Formula & Space group & System & Method & Remark & Result \\
\hline
triclinic La$_3$NiInSbS$_6$ & P1 & two dopants in close proximity & r2SCAN+rVV10 & not the ground state; doubtful: the reference from which the result counts may be unsound & E$_{int}$ of the pair (< 0 for attraction) -2.578 eV \\
hexagonal Ti$_2$PdN & P6$_3$/mmc & (11$\bar{2}$0)-oriented surface, film thickness 7.4 Å & HSE06 & - & average DOS within approximately ±0.2 eV of the Fermi level 0.536 states/eV per atom \\
W8Cr & I4/mmm & (100) surface, 9.4 Å film & HISS & doubtful: it includes the strain energy of another functional's geometry & surface energy 4.8 J m-2 \\
perovskite NaCoF$_3$ & - & (1 0 0)-oriented surface, film thickness 11.2 Å & HSE06 & not the ground state & average nearest-neighbor distance 2.045 Å; geometric slab thickness excluding atomic radii 10.40 Å; min. internuclear distance 1.911 Å \\
tetragonal V$_4$MoIr$_5$ & P4/mmm & (1 0 1)-oriented surface, film thickness 10.8 Å & r²SCAN & - & computed band-gap energy 0.0 eV \\
RhO2 & Pa-3 & (111) surface, 8.3 Å film & r²SCAN & - & average nearest-neighbor distance 1.945 Å; geometric slab thickness excluding atomic radii 7.472 Å; min. internuclear distance 1.905 Å \\
Pd$_7$Cu$_5$ & - & thin film exposing the (100) face, ~7 Å slab cut parallel to {10-10} of the hexagonal parent structure, with Zn occupying the outermost Cu sites & r²SCAN & - & vacuum work function 4.9 eV \\
orthorhombic ordered Ni$_2$Ge$_{0.5}$Si$_{0.5}$ & Pmn2$_1$ & (1 0 0)-oriented surface, film thickness 7.5 Å & PBEsol & - & vacuum work function 5.0 eV \\
rhombohedral Sc$_4$RhInGa$_2$ & R$\bar{3}$m & (11$\bar{2}$0)-oriented surface, film thickness 11.8 Å & r2SCAN+rVV10+SOC & - & average DOS within approximately ±0.2 eV of the Fermi level 0.543 states/eV per atom \\
orthorhombic HPN$_2$ & P2$_1$2$_1$2$_1$ & V$_\text{N}^{0}$ (2-fold site), 32-atom host supercell & DD-r2SCANH & - & computed HOMO-LUMO energy gap ΔE$_{HL}$ 3.113 eV; M$_{tot}$ per cell 1 Bohr magnetons; largest single-site spin moment (m$_{max}$) 0.238 Bohr magnetons \\
rhombohedral VZn$_3$Ga$_3$ & R$\bar{3}$m & - & r²SCAN & - & average DOS within approximately ±0.4 eV of the Fermi level 0.268 states/eV per atom; Hill-averaged shear modulus G$_H$ 64.00 GPa; isotropic Young's modulus in the Voigt–Reuss–Hill (VRH) scheme 159.6 GPa; c$_{11}$ 216.6 GPa; c$_{12}$ 68.85 GPa; c$_{13}$ 48.98 GPa \\
tetragonal NaAg$_2$AsO$_4$ & I$\bar{4}$2m & (1 0 0)-oriented surface, film thickness 7.4 Å & r2SCAN+D3(BJ)-ATM & - & surface energy 0.9 J m-2 \\